crystal & method & remark & adsorption energy at the step foot, relative to the free atom (negative = bound) [eV] \\
\hline
single bismuth adatom at a close-packed step of Pt(100) & r²SCAN+rVV10 & this method missed its lab check on metal adatoms; the program warned about an electronic state & -5.288 \\
one adsorbed iron atom at a step with a triangular microfacet (B type) on the (111) surface of iridium & RPBE & the same calculation in r2SCAN+rVV10 missed its lab check on metal adatoms & -4.492 \\
lone Mo adatom at a square-microfaceted A step on Pd(111) & PBEsol & the same calculation in r2SCAN+rVV10 missed its lab check on metal adatoms; the adatom is metastable, as it's lower once it enters or rearranges the surface; functionals disagree on its spin & -6.186 \\
lone Bi adatom at a square-microfaceted A step on Rh(111) & PBEsol & the same calculation in r2SCAN+rVV10 missed its lab check on metal adatoms & -5.602 \\
a single Al adatom at an A step (with a square microfacet), with Mg in every second site of its edge, of Al(111) & r²SCAN+rVV10 & this method missed its lab check on metal adatoms; the adatom is metastable, as it's lower once it enters or rearranges the surface; the added element's arrangement is assumed & -3.549 \\